First-principles data

* NaYb₂OsO₆ (Pmn2₁): r2SCAN meta-GGA mean Bader charge (Na) 0.88 e, mean Bader charge (Yb) 2.10 e, mean Bader charge (Os) 2.40 e, mean Bader charge (O) -1.25 e
* BaAcAlTe4 (P21/m): r²SCAN+rVV10 mean Bader charge (Ba) 1.46 e, mean Bader charge (Al) 2.02 e, mean Bader charge (Ac) 1.93 e, mean Bader charge (Te) -1.35 e